Q: What does DFT (LDA) give for Ga7Te10 [#155] (under 8 GPa pressure)?
A: The calculated band gap is 0.59 eV.

Task: estimate the PET-OMat-S (machine-learned potential) result for Zr2Ti3N5 [#166].
Answer: volume 10.6 Å³ per atom

Task: estimate the MACE-MPA-0 (machine-learned potential) result for InGaAl2O6 [#164].
Answer: lowest optical phonon at the zone centre (negative if imaginary) 93.75 cm⁻¹

Q: What does DFT-PBE give for CaCuV4O12 [#2] (+0.75% (001) biaxial strain)?
A: The largest spin moment on one atom is 0.592 μB, the energy relative to the unstrained cell is 0.139 meV/atom and the mean in-plane stress, positive in tension is 0.528 GPa.

Task: estimate the DFT-PBE result for β-tin Si [I41/amd] (+3% uniaxial strain along [110]) (remark: doubtful).
Answer: energy relative to the unstrained cell 7.911 meV/atom

Q: What does DFT-PBEsol give for Sc2InAlN4 [#10]?
A: The volume is 10.8 Å³ per atom.

Q: What does DFT-PBE give for orthorhombic La2TiO5 (ε_[100] = -1%, uniaxial)?
A: The longest distance from La to its first shell of neighbours is 2.580 Å and the mean transverse strain is 0.326 %.

Task: estimate the PET-OMAD-S+D3(BJ) (machine-learned potential) result for In2Ga5P7 [#160].
Answer: elastic constant C44 32.84 GPa, Poisson's ratio (Hill average) 0.291, Vickers hardness (empirical estimate) 5.781 GPa, longitudinal speed of sound in a polycrystal 5.372 km/s, transverse speed of sound in a polycrystal 2.919 km/s and elastic Debye temperature 351.5 K

Task: estimate the DFT-PBEsol result for InGaSb2 [P3m1] (+2% uniaxial strain along [11-20]).
Answer: energy relative to the unstrained cell 2.418 meV/atom and uniaxial stress, positive in tension 1.232 GPa

Q: What does DFT-PBEsol give for Ti3MoAl8 [Amm2]?
A: The volume is 15.4 Å³ per atom.

Q: What does DFT-PBEsol give for BaPbSn2O6 [P4/mmm] (at 5 GPa)?
A: The calculated smallest direct gap is 2.187 eV.

Q: What does DFT-PBEsol give for Na2VNbO6 [#225]?
A: The calculated band gap is 0.56 eV.

Q: What does PET-OMAD-S (machine-learned potential) give for In2Al2N3As [#8] (ε_[010] = -2.4%, uniaxial)?
A: The energy relative to the unstrained cell is 2.927 meV/atom and the uniaxial stress, positive in tension is -2.604 GPa.

Q: What does PET-OMat-S (machine-learned potential) give for MnNiF4 [Cmmm] (-0.8% uniaxial strain along [100])?
A: The volume is 12.5 Å³ per atom.

Q: What does SevenNet-l3i5 (machine-learned potential) give for NbAs2O6 [#61]?
A: The lowest optical phonon at the zone centre (negative if imaginary) is -229.3 cm⁻¹.

Q: What does DFT-r2SCAN give for Sc3InN4 [#12] (+0.75% (001) biaxial strain)?
A: The electron effective mass is 0.49 electron masses.